Crystal, Symmetry, Functional, Result
Cd4Al6PoO12, "I-43m, no. 217", r2SCAN, electron density-of-states effective mass 0.33 mₑ; effective conduction band density of states (300 K) 4.8e+18 cm^-3; splitting between the lowest and second-lowest conduction bands 2.58 eV; hole effective mass 11 mₑ; valence band DOS mass 27 mₑ; valence-band effective DOS at 300 K 3.5e+21 cm^-3
K4P3, "Cmcm, no. 63", r²SCAN+rVV10, luminous transmittance of a 10 nm thick film 84 %; width of the photon-energy range with hyperbolic dispersion 0.72 eV; mean imaginary part of the interband dielectric function from 800 to 2500 nm 0.42
Co3TeO8, "P2/c, no. 13", r²SCAN+U+rVV10, mean atomic volume 10.6 Å^3/atom
HfTi2Ta, "P4/mmm, no. 123", r2SCAN, calculated band gap including spin-orbit coupling 0.00 eV
Ta2ZnGa2Al3, "P-4m2, no. 115", r2SCAN, mean imaginary part of the interband dielectric function from 800 to 2500 nm 15
SrVSiO5, "C2/c, no. 15", r²SCAN+U, incompressibility 144 GPa
K2CaI2Br2, "Immm, no. 71", r²SCAN+rVV10, heat of formation -1.91 eV/atom
Ag3Au, Pmmm, r2SCAN, CIELAB lightness L* 97; a* -8; b* value 20; chroma in the CIE L*a*b* colour space 21
Bi(TeO3)F, P21/m, r2SCAN, calculated smallest same-k valence-to-conduction gap with SOC 3.43 eV
Sr8Cu4Mn6O15S4, "C2/m, no. 12", r2SCAN, heat of formation -2.22 eV/atom
Ba2PdPt3As4, "P-4m2, no. 115", r2SCAN, mean atomic volume 21.1 Å^3/atom
C17H15NS, "P21, no. 4", r²SCAN+rVV10, electric field gradient Vzz at N -8.79 ×10²¹ V/m²; EFG asymmetry parameter η at the N site 0.14; size of the N NMR quadrupolar coupling CQ 4.35 MHz; N NQR frequency ν_NQR (highest line) 3.41 MHz; electric field gradient Vzz at S 16.7 ×10²¹ V/m²; EFG asymmetry parameter η at the S site 0.64
MgAlC, "R-3m, no. 166", r²SCAN+rVV10, plasma frequency ωp 2.64 eV; Fermi-surface rms average of vF 7.10 ×10⁵ m/s; product of resistivity and mean free path 51.6 ×10⁻¹⁶ Ω m²; lowest Drude plasma frequency 2.02 eV; largest intraband plasma frequency 2.90 eV; resistivity scaling figure of merit ρλ for the best axis 43.9 ×10⁻¹⁶ Ω m²
Zr3CoGa, C2/m, r2SCAN, first-neighbor distance r(Co–Co) 2.26 Å; shortest Zr–Co bond length 2.47 Å; first-neighbor distance r(Ga–Ga) 2.50 Å
KNaCeF6, P-3, r²SCAN shifted to the HSE06 gap, long-wavelength refractive index 1.58; high-frequency dielectric constant 2.51; refractive index at 589 nm 1.62; static electronic birefringence 0.034; birefringence (λ = 589 nm) 0.037; Vd 26
Ba3CdRe2O9, "P-3m1, no. 164", r2SCAN, heat of formation -2.33 eV/atom
RaAgBr3, C2/m, r²SCAN+rVV10, electron effective mass at 19° from [10−1] 0.29 mₑ; electron effective mass along the b axis 0.34 mₑ; electron effective mass at 32° from [101] 0.35 mₑ
Na2TlTiBr6, "P1, no. 1", r²SCAN+U+rVV10, electric field gradient Vzz at Tl 3.52 ×10²¹ V/m²; EFG asymmetry parameter η at the Tl site 0.39; electric field gradient Vzz at Ti 8.57 ×10²¹ V/m²; EFG asymmetry parameter η at the Ti site 0.07; size of the Ti NMR quadrupolar coupling CQ 51.2 MHz; Ti NQR frequency ν_NQR (highest line) 11.0 MHz
CsAgOsBr6, P312, r²SCAN+rVV10, heat of formation -0.63 eV/atom
Ni3Pb2Se2 shandite, -, r2SCAN, calculated band gap including spin-orbit coupling 0.00 eV
Ba2NiSn6, "P-3m1, no. 164", r2SCAN, heat of formation -0.47 eV/atom
NiIrPt6, "I4/mmm, no. 139", r2SCAN, DOS at the Fermi level 1.13 per eV per atom
BiGa2AlO6, "C2/c, no. 15", r2SCAN, energy separation between the two highest valence bands 0.40 eV
WCr8, "I4/mmm, no. 139", r2SCAN, heat of formation 0.07 eV/atom
double perovskite LiLa2NbO6, -, r2SCAN, mean Bader effective charge QB of Li 0.91 e; mean Bader effective charge QB of La 2.16 e; mean Bader effective charge QB of Nb 2.80 e; mean Bader effective charge QB of O -1.34 e
Y2Cu2Al, "Immm, no. 71", r2SCAN, elastic stiffness constant C11 132 GPa; elastic stiffness constant C12 70.1 GPa; elastic stiffness constant C13 63.9 GPa; elastic stiffness constant C22 113 GPa; elastic stiffness constant C23 65.7 GPa; elastic stiffness constant C33 108 GPa
Fe2Pt, "Immm, no. 71", r2SCAN, "abs. cross section per particle volume (small sphere in water, 400–700 nm) 14 μm²/μm³; abs. cross section per particle volume (small sphere in water, 700–1350 nm) 4.9 μm²/μm³"
WNi2Pt, I-4m2, r2SCAN, DOS at EF with SOC 0.60 per eV per atom; E_coh with spin-orbit coupling 5.63 eV/atom
Ca2Pd3AuSi4, P-4m2, r2SCAN, "abs. cross section per particle volume (small sphere in water, 400–700 nm) 29 μm²/μm³; abs. cross section per particle volume (small sphere in water, 700–1350 nm) 6.0 μm²/μm³"
Te2SeO7, Pmn21, r²SCAN+rVV10, CBM effective mass 1.40 mₑ
CeY2Pb7, "Cmmm, no. 65", r2SCAN, spontaneous magnetization 0.041 T; spin polarization ratio at the Fermi level 11 %
BaRh4O8, "R-3m, no. 166", r2SCAN, spontaneous magnetization 0.002 T; spin polarization ratio at the Fermi level -4 %